When the band of the Ge-H stretch of GeH3 bonded to Ge (one mode per cell) at the reacting site after the step Ge2H6(g) → GeH3* + GeH3* (at two bonded surface atoms (bare Si and bare Ge)) on H-terminated Si(110) (apart from the reaction site) (slab model with a cell area of 1.3 nm²) is calculated with r2SCAN+rVV10 (remark: not checked against measurements; the product may have lower forms), the infrared intensity (per cell, field normal to the surface) is 0.5 km/mol.
When the band of the bend of OH bonded to two Hf (the 2nd highest in wavenumber of 3 such; one mode per cell) at the reacting site after the step N-H* + HfCl4 → N-HfCl3* + HCl on aminated monoclinic-phase HfO₂(001) surface with 3.8 nm⁻² bridging NH₂ plus 3.8 nm⁻² bridging OH (slab model with a cell area of 1.1 nm²) is calculated with rev-vdW-DF2 (remark: not checked against measurements; the product may have lower forms), the infrared intensity (per cell, field normal to the surface) is 0.3 km/mol.
When the band of the O-H stretch of weakly hydrogen-bonded OH bonded to Si (the higher in wavenumber of 2 such; one mode per cell) at the reacting site before the step In-O-H* + HfCl4 → In-O-HfCl3* + HCl (earlier: InMe3 binds at O-H and loses Me as CH4, then H2O replaces the grafted group's Me with OH, releasing CH4 (twice)) on hydroxylated α-cristobalite SiO₂(101) (single silanols, 4.9 OH/nm²) (slab model with a cell area of 1.6 nm²) is calculated with rev-vdW-DF2 (remark: not checked against measurements), the infrared intensity (per cell, field normal to the surface) is 2.3 km/mol.
We ran DFT-PBEsol on the band of the rock of CH3 bonded to Ga (the 2nd highest in wavenumber of 3 such; 2 modes per cell) at the reacting site after the step GaMe3 → GaMe2* + Me* on bare Ir(111) (1.0 nm² cell) (remark: not checked against measurements; the product may have lower forms) and found that its infrared intensity (per cell, field normal to the surface) is 0.2 km/mol.